Computed values

aqueous [Hg(CH2N5)(OH)(H2O)] (T-shaped, singlet, ligand bound by 1 ring N; ligand, in any protonation state: 5-aminotetrazolate) was studied in ωB97M-V/SMD//B3LYP-D4 with no outer waters, where its IAO charge on Hg equals 1.33 e, its intrinsic atomic orbital charge on the 5-aminotetrazolate ligand equals -0.73 e, its OH ligand charge (IAO) equals -0.65 e, its total IAO partial charge of the H₂O ligand equals 0.05 e and its intrinsic atomic orbital (IAO) charge of the most positive hydrogen equals 0.422 e.